First-principles data

formula & space group & case & functional & remark & surface energy [J/m2] \\
\hline
Zr$_4$NbN$_4$(1 0 0) surface & I4/m & film thickness 3.5 Å & PET-MAD-S 1.6 (machine-learned potential) & - & 2.29 \\
ordered InP$_{0.8}$As$_{0.2}$(1 0 0) surface & I$\bar{4}$ & film thickness 14.0 Å & AM05 & doubtful: it includes the strain energy of another functional's geometry & 0.81 \\
InGaO2 & R-3m & (10-10) surface, 3.5 Å film & PBEsol & - & 1.11 \\
Ni$_2$AuIn$_2$(1 0 0) surface & P4/mbm & film thickness 13.7 Å & AM05 & doubtful: it includes the strain energy of another functional's geometry & 1.73 \\
La$_3$BiSe$_2$(10$\bar{1}$0) surface & P$\bar{3}$m1 & film thickness 3.8 Å & HSE06 & doubtful: it includes the strain energy of another functional's geometry & 0.89 \\
CuAlSTe(0 1 0) surface & Cc & film thickness 15.9 Å & PBEsol+D3(BJ) & doubtful: it includes the strain energy of another functional's geometry & 0.81 \\
LiBeN & P21/c & (001) surface, 7.1 Å film & PET-OMat-S (machine-learned potential) & - & 2.39 \\
CoFe(0 1 0) surface & Cmme & film thickness 5.9 Å & PBEsol & - & 2.64 \\
Pd$_6$BBi$_2$(1 1 1) surface & Fm$\bar{3}$m & film thickness 4.8 Å & vdW-DF & doubtful: it includes the strain energy of another functional's geometry & 0.70 \\
ordered In$_{0.6}$Ga$_{0.4}$P(1 0 0) surface & I$\bar{4}$m2 & film thickness 4.0 Å & r²SCAN & - & 0.62 \\
Ru$_3$RhPt$_2$(11$\bar{2}$0) surface & P3m1 & film thickness 6.8 Å & PBEsol & - & 3.09 \\
MgC$_2$(1 0 0) surface & P4$_2$/mnm & film thickness 11.8 Å & r2SCAN+rVV10 & - & 1.30 \\